A Zn atom (bonded to 4 O; 3.07 Å from the defect) at interstitial H (charge -1; as H on metal; nearest metals Zn at 1.6 Å, Zn at 1.7 Å, Ga at 2.7 Å, Zn at 3.1 Å and In at 3.1 Å) in InGaZnO4 (amorphous, low density, 5.24 g/cm³) was studied in DFT (r2SCAN) (remark: not checked against measurements; a learned potential made the glass; usually not the lowest form at this charge; without the cell's charged background, about 0.2 eV higher per unit of positive charge; with the core hole its sign may differ), where its initial-state Zn 1s core-level binding energy shift relative to the Zn average in the defect-free film equals -0.05 eV and its initial-state Zn 1s core-level binding energy shift relative to the same atom in the defect-free structure equals 0.08 eV.